Simulation summary

Zr on the Hf sublattice at the (-111) twin boundary of monoclinic HfO2, substituting on the most open Hf site, charge 0, one solute atom per 1.32 nm²
functional: r2SCAN meta-GGA
remark: not checked against measurements
segregation energy relative to a substitutional site in bulk HfO2 (negative = favorable segregation): -0.05 eV